DFT results

We ran HSE06+D3(BJ) on α-Bi2SeO5 (Aem2) and found that its calculated bandgap is 4.1 eV.